## β-cristobalite silica (I4̄2d, tetragonal), (1 1 0) face, 7.1 Å thick film
PET-OMAD-S (machine-learned potential) results
γ_surf: 2.00 J/m2
experiment: SiO2 (amorphous, fused silica): mean surface energy = 0.3 J/m² (approximate, solid-vapour)